Simulation summary

Within DFT (r2SCAN), EuAgMo2O8 (I-4) is found to have a J_s of 0.44 T.
The 119Sn Mössbauer parameters of ordered K1.5Na0.5ZnSn (Pm, No. 6) was studied in DFT (r2SCAN), where its mean isomer shift δ with respect to CaSnO3 or SnO2 equals 1.99 mm/s.
Cs2NpBr2Cl4 (I4/mmm, No. 139) was studied in r2SCAN+U, where its magnetization M equals 0.0 μB/atom.
CuAu4Zn4 (I4/mmm) was studied in DFT (r2SCAN), where its interband ε_2 at 0.5 eV equals 83, its interband ε_2 at 0.75 eV equals 41, its interband ε_2 at 1 eV equals 18, its interband ε_2 at 1.25 eV equals 10, its interband ε_2 at 1.5 eV equals 9.1 and its interband ε_2 at 2 eV equals 10.